Within HSE06 hybrid DFT, TaSnPtS6 (Cm) is found to have a theoretical bandgap energy of 0.00 eV. A (100)-oriented surface of SrTaIr (P4/nmm) (6.8 Å film) was studied in PET-MAD-S 1.6 (machine-learned potential), where its specific surface energy equals 1.54 J/m^2. Within r2SCAN+D3(BJ)+SOC, Ti4TaRu (C2/m) is found to have a N(E) within ~0.2 eV of EF of 1.074 states/eV per atom. Substitutional vanadium on the Y site in fergusonite YNbO4 (1 in 8) was studied in r2SCAN+D3(BJ)-ATM, where its total magnetization of the cell equals 2 μB and its largest single-site spin moment (m_max) equals 1.721 μB. Within HSE06 hybrid DFT, the (10-10) surface of NbMn2 (P63/mmc) (8.2 Å film) is found to have a theoretical bandgap energy of 0.00 eV. Within BEEF-vdW, a neutral vacant Pd site (Va(Pd)) (site 1 of 5) in ScPd14Ag (P4/mmm) (32-atom cell) is found to have a N(E) within ~0.4 eV of EF of 1.157 states/eV per atom. A neutral C-on-Si antisite (site 2 of 3) in NbWSi3C5 (P3m1) (40-atom cell) was studied in r2SCAN meta-GGA, where its N(E) within ~0.4 eV of EF equals 0.291 states/eV per atom. Ni on a lattice site (Ni(Ag)) (site 1 of 2) in 4H-Ag (1 in 36) was studied in HSE06 hybrid DFT, where its N(E) within ~0.4 eV of EF equals 0.243 states/eV per atom. Within r2SCAN meta-GGA, substitutional Rb on the Cs site (Rb(Cs)) in CsCaAt3 (P6_3/mmc) (1 in 6) is found to have a lattice parameter along the a axis of 8.701 angstrom, a length of lattice vector c of 7.704 angstrom and a ΔV_atom/V_atom of -0.302 %. Hf2Pd3In (P-3m1) was studied in DFT (PBEsol), where its elastic modulus C33 equals 230.2 GPa, its elastic modulus C44 equals 32.43 GPa, its Poisson's ratio (Hill) equals 0.380, its speed of sound (longitudinal, polycrystalline) equals 4.113 km s⁻¹, its S-wave velocity of the polycrystalline material equals 1.808 km s⁻¹ and its elastic Debye temperature θD equals 233.8 K. An isolated sheet of HfSn2S6 (P-31m) (1 layer) was studied in DFT-LDA, where its electron affinity equals 6.08 eV. Within HSE06 hybrid DFT, a (110)-oriented surface of SnSTe (Imma) (5.5 Å film) is found to have an electron affinity of 4.34 eV. Within r2SCAN meta-GGA, a (10-11)-oriented surface of V4C3 (R-3m) (12.5 Å film) is found to have a nearest-neighbor distance averaged over all atoms of 1.978 angstrom, a slab thickness between the outermost nuclei of 12.03 angstrom and a closest atom–atom distance of 1.875 angstrom. Within SOGGA, ordered FrCl0.4I0.6 (C2/m) (remark: doubtful) is found to have a harmonic mean of the directional hole effective masses of 1.499 m₀. SrSe3 (P-421m) was studied in HSE06 hybrid DFT, where its crystal density equals 5.151 g/cm³, its nearest-neighbor distance averaged over all atoms equals 2.593 angstrom, its lattice parameter along the a axis equals 7.180 angstrom, its length of lattice vector c equals 4.060 angstrom and its avg. NN distance (Se) equals 2.369 angstrom. Within r2SCAN meta-GGA, substitutional Hf on the Zr site (Hf(Zr)) in ZrS (P4/nmm) (1 in 16) is found to have a N(E) within ~0.4 eV of EF of 0.571 states/eV per atom. A (010)-oriented surface of Sc2Se3 (P2_1/m) (7.6 Å film) was studied in DFT (PBEsol), where its electron affinity equals 4.49 eV. L21 MgNi2Sb was studied in r2SCAN meta-GGA, where its N(E) within ~0.4 eV of EF equals 0.426 states/eV per atom. ordered Mg6ZnAl0.5Ga0.5 (P4/mmm) was studied in HSE06 hybrid DFT, where its N(E) within ~0.4 eV of EF equals 0.313 states/eV per atom. RuCo2Al (Fm-3m) was studied in r2SCAN meta-GGA, where its min. optical phonon freq. at Γ (imag. as negative) equals 212.8 cm-1. A (11-20)-oriented surface of MoCoNi (P3m1) (5.2 Å film) was studied in TM, where its total magnetic moment per atom equals 0.53 μ_B/atom. Ta12VMo11C4N12 (I4mm) was studied in DFT (PBEsol), where its N(E) within ~0.4 eV of EF equals 0.440 states/eV per atom. Within HSE06 hybrid DFT, substitutional Br on the Te site (Br(Te)) in kotulskite (PdTe) (P6_3/mmc) (1 in 16) is found to have a N(E) within ~0.4 eV of EF of 0.423 states/eV per atom. Within GFN1-xTB (tight binding), B substituting for C in Ge5Si2C (Cmm2) (1 in 4) is found to have a N(E) within ~0.4 eV of EF of 0.342 states/eV per atom. Substitutional Rh on the Si site (Rh(Si)) in sinoite (Si2N2O) (1 in 12) was studied in HSE06 hybrid DFT, where its theoretical largest energy gap near the Fermi level equals 2.665 eV, its theoretical energy gap between occupied and unoccupied states equals 2.238 eV, its total magnetization of the cell equals 1 μB and its largest single-site spin moment (m_max) equals 0.575 μB. Within DFT (PBEsol), a (001)-oriented surface of LaRhAl2 (Cmcm) (10.9 Å film) is found to have a theoretical bandgap energy of 0.00 eV. A neutral vacant Mo site (Va(Mo)) (site 2 of 4) in Nb2Mo3 (P4/mmm) (40-atom cell) was studied in DFT (PBEsol), where its N(E) within ~0.4 eV of EF equals 0.676 states/eV per atom. Within SevenNet-0 (machine-learned potential), substitutional P on the Ge site (P(Ge)) (site 1 of 6) in SnGe11 (P-4m2) (1 in 44) is found to have a substitutional energy of 0.00 eV. Within r2SCAN meta-GGA, Ga substituting for Sn in Pd2CuSn (P4/mmm) (1 in 8) is found to have a N(E) within ~0.4 eV of EF of 0.427 states/eV per atom. A (110)-oriented surface of InGa2Sb3 (Cmc2_1) (13.0 Å film) was studied in r2SCAN meta-GGA, where its electron affinity equals 3.79 eV. Within HSE06 hybrid DFT, a neutral vacant Se site (Va(Se)) in Ni2Se3 (R-3c) (30-atom cell, Ni-rich) (remark: doubtful: it includes the strain energy of another functional's geometry) is found to have a formation energy E_f of 0.30 eV. Within HSE06 hybrid DFT, a neutral C antisite on the N site (C(N)) in Hf2Ta2C3N (Pmmm) (32-atom cell, from the pure elements) (remark: doubtful: it includes the strain energy of another functional's geometry) is found to have a formation energy E_f of 1.02 eV.